AlAs; GW (G0W0@PBE); calculated bandgap 2.05 eV [measured: band gap 2.16 eV (298 K)]
LiCrPBr (space group P3m1, No. 156), +4.5% biaxial strain parallel to (0001); HSE06 hybrid DFT; calculated bandgap 1.02 eV
TiTaGe4 (space group F222, No. 22), +1% biaxial strain parallel to (100); AM05; calculated bandgap 0.00 eV
LaYAl2O6 (space group P4/mmm, No. 123), sheared by +2.25% between the [110] and [001] axes; HSE06@PBE; calculated bandgap 4.84 eV